DFT results

At the TASK level, Ac2SiI2 in C2/m shows a calculated band gap of 1.09 eV.
According to DFT-HSE06, the point defect Va(Ni)^0 (next to 2 Ni, 2 Pt and 8 Zn) in Zn4Ni3Pt in Pmmm (simulation box of 32 atoms) (remark: doubtful: the average over energy may be far from the value at the Fermi level itself, and can even change the other way) has a density of states within about 0.4 eV of the Fermi level of 0.234 states/eV per atom.
At the DFT-r2SCAN level, dirubidium manganese tetrafluoride in C2/m shows a lattice constant a of 5.967 Å, a lattice constant b of 5.968 Å and a lattice constant c of 7.535 Å.
According to DFT-PBEsol, the Pd5S2(001) surface in C2/c (8.0 Å slab) has a density of states within about 0.2 eV of the Fermi level of 0.500 states/eV per atom.
According to r2SCAN+SOC, the AlIrLu(10-10) surface in P-62m (6.0 Å slab) (remark: doubtful: it includes the strain energy of another functional's geometry) has a surface energy of 1.73 J/m².
According to DFT-r2SCAN, the point defect Pt(Ag) (site 3 of 4) in Al2ZnAg9 in P4/mmm (1 in every 18 substituted) has a density of states within about 0.4 eV of the Fermi level of 0.293 states/eV per atom.
At the MACE-MPA-0 (machine-learned potential) level, Ti9Ge2Te16 in Cm (short dopant–dopant distance) (remark: doubtful: it includes the strain energy of another functional's geometry) shows an interaction energy of the pair (negative for attraction) of -0.033 eV.
At the r2SCANh level, SnLiBr3 in P-1 shows a calculated widest gap near the Fermi level of 3.368 eV and a calculated gap between filled and empty levels of 3.368 eV.
At the DFT-PBEsol level, the (11-20) surface of Ce2O2S in P-3m1 (7.8 Å film) shows a density of states within about 0.2 eV of the Fermi level of 2.431 states/eV per atom, a spin polarisation near the Fermi level of 88.25 % and a largest spin moment on one atom of 0.783 μB.
At the rev-vdW-DF2 level, the (0001) surface of RhAl3 in P63/mmc (11.6 Å film) shows a density of states within about 0.2 eV of the Fermi level of 0.540 states/eV per atom.
According to DFT (LDA), the point defect Ni(Hf)^0 (15-fold site) in Ni2IrHf5 in Fmmm (32-atom simulation cell, with respect to the elemental phases) (remark: doubtful: it includes the strain energy of another functional's geometry) has a defect formation energy of 1.40 eV.
According to r2SCAN+D3(BJ)-ATM, Sr3Ga4 in Immm has a density of states within about 0.2 eV of the Fermi level of 0.610 states/eV per atom.
According to DFT-r2SCAN, Ti8MoWRh6 in I4/mmm has an energy of formation of -0.67 eV per atom.
According to DFT-r2SCAN, the (11-20) surface of LaFe2Si in R-3m (4.0 Å film) has a density of states within about 0.2 eV of the Fermi level of 0.709 states/eV per atom, a spin polarisation near the Fermi level of -42.75 % and a largest spin moment on one atom of 2.728 μB.
At the r2SCAN+rVV10 level, a neutral Mo-on-Te antisite (site 4 of 4) in TiMo3Te8 in Pmm2 (24-atom cell) shows a density of states within about 0.4 eV of the Fermi level of 0.519 states/eV per atom.
According to DFT-PBEsol, the point defect Al(Ge) (site 1 of 6) in Ge3Si in R3m (1 in every 24 substituted) has a substitution energy of 0.40 eV.